Computed values

At the r²SCAN level, the Mn-O pair (Mn on Cu's site and interstitial O) in CuAl2 (I4/mcm) (θ phase structure, 96-site supercell, 5.69 Å apart, sharing no host neighbours, O beside 4 Al) shows a relaxation volume change ΔV_rel on pairing of 0.2 Å3, a max. displacement of a matrix atom of 0.23 Å, a QTAIM atomic charge q(Mn) of -1.89 e, a shortest Mn-Cu interatomic distance of 2.41 Å, a displacement of Mn from the ideal lattice site of 0.03 Å and a QTAIM atomic charge q(O) of -1.83 e.
At the r²SCAN level, interstitial O paired with Ni substituting for Mo in Mo (Im-3m, no. 229) (supercell: 108 sites, separation: 2.76 Å, shared host neighbors: none, Mo neighbors of O: 5) shows a relaxation volume change ΔV_rel on pairing of 1.0 Å3, a max. displacement of a matrix atom of 0.33 Å, a QTAIM atomic charge q(Ni) of -0.41 e, a shortest Ni-Mo interatomic distance of 2.54 Å, a displacement of Ni from the ideal lattice site of 0.29 Å and a QTAIM atomic charge q(O) of -1.24 e.
At the r²SCAN level, interstitial N paired with Mn substituting for Co in Co (Fm-3m, no. 225) (supercell of 108 sites, pair distance 3.96 Å, 1 shared host neighbour, N with 6 neighbouring Co) shows a relaxation volume change ΔV_rel on pairing of 0.2 Å3, a max. displacement of a matrix atom of 0.13 Å, a QTAIM atomic charge q(Mn) of 0.50 e, a shortest Mn-Co interatomic distance of 2.45 Å, a displacement of Mn from the ideal lattice site of 0.02 Å and a QTAIM atomic charge q(N) of -1.21 e.
At the r²SCAN level, interstitial H paired with Cu substituting for Ru in Ru (P63/mmc, no. 194) (96-site cell, d_pair = 1.89 Å, 4 host neighbors in common, CN(H–Ru) = 5) shows a relaxation volume change ΔV_rel on pairing of -0.1 Å3, a max. displacement of a matrix atom of 0.04 Å, a QTAIM atomic charge q(Cu) of 0.12 e, a shortest Cu-Ru interatomic distance of 2.61 Å, a displacement of Cu from the ideal lattice site of 0.05 Å and a QTAIM atomic charge q(H) of -0.22 e.